crystal & symmetry & system & method & remark & result \\
\hline
the gas-phase abstraction Cu(acac)2 + H → Cu(CH3C(O)CHC(CH2)O)(acac) + H2 & - & acac: acetylacetonate & ωB97M-V//ωB97X-D3(BJ) & this method missed its lab check on transition metals' reaction enthalpies & H(products) − H(reactants) at 298 K -35.2 kJ mol⁻¹; reaction free energy ΔG at 100 °C and 1 bar -45.8 kJ mol⁻¹; reaction free energy ΔG at 200 °C and 1 bar -49.1 kJ mol⁻¹; reaction free energy ΔG at 300 °C and 1 bar -52.5 kJ mol⁻¹; reaction free energy ΔG at 400 °C and 1 bar -56.1 kJ mol⁻¹ \\
AlAu & P21/m & Al vacancy, lattice parameter β = 92 deg & PBEsol + transition-state theory with r2SCAN vibrations & the same calculation in r2SCAN missed its lab check on diffusion in compounds & log₁₀ of the defect's own diffusivity parallel to b (cm²/s, not multiplied by defect concentration) at 300 °C -8.4 \\
oxygen vacancy near the a-HfO2/a-InGaZnO4 interface & - & at a depth of 6.5 Å in amorphous InGaZnO4 from interface 2, with 1 Ga, 1 In and 1 Zn nearest neighbors & HISS & one site in one model; a metastable level in HSE06; the glass itself may hold the carrier; a nearby site is lower; a lower state of another sort isn't counted; a lower structure may be missing; the same calculation in HSE06 missed its lab check & thermodynamic charge-state transition energy (+2/+1) measured from the valence band top of amorphous InGaZnO4 3.40 eV \\
a free-standing (111) film of 4 cation layers cut from cubic (fluorite, Fm-3m) CeO2 & - & bare & r2SCAN+rVV10 & not checked against measurements; the k-mesh can miss a band edge & EA (bulk band edge, mean of both faces) 4.49 eV \\
glassy InGaZnO4 & - & O atom (bonded to 2 In, 1 Ga and 1 Zn; 3.57 Å from the defect) at an O vacancy (charge 0; the missing O was bonded to 3 In and 1 Ga; nearest metals In at 1.8 Å, In at 2.0 Å, In at 2.2 Å, Ga at 2.4 Å and Ga at 3.3 Å) & LAK on r2SCAN geometries & such values missed their lab check; a learned potential made the glass & ¹⁷O NMR quadrupolar coupling parameter C_Q -2.93 MHz \\
orthorhombic (Pca2_1) Hf0.5Zr0.5O2(111) ferroelectric capacitor with Ru(0001) electrodes at zero bias & - & 6 cation planes thick, ordered alloy, hcp Ru strained to fit the film, abrupt single-domain model, polarization counted from cubic fluorite, with W in place of all the outermost cations and 1 O added for each outermost cation at its top interface & PBEsol with a finer k-mesh on r2SCAN+rVV10 geometries & not checked against measurements & energy difference between the two polarisation directions (upward minus downward) -0.34 J/m² \\
AlPd & P213 & r²SCAN geometry & LAK + Boltzmann transport with a constant mean free path & the same calculation in r2SCAN missed its lab check & effective carrier density derived from the magnitude of the averaged Hall coefficient at 295 K 0.922 ×10²² cm⁻³; Hall mobility per nm of mean free path at 295 K 3.75 cm2/V·s \\
amorphous indium-zinc oxide (1:2 In:Zn) & - & O atom (bonded to 1 In and 3 Zn; 3.47 Å from the defect) at interstitial H (charge -1; as a hydroxyl; nearest metals Zn at 2.3 Å, Zn at 2.4 Å, Zn at 2.5 Å, In at 2.8 Å and Zn at 3.0 Å) & LAK on r2SCAN geometries & such values missed their lab check; a learned potential made the glass; metals trap two of the electrons, and in HSE06 such forms are almost never as stable as charge +1 & ¹⁷O NMR quadrupolar coupling parameter C_Q 2.12 MHz \\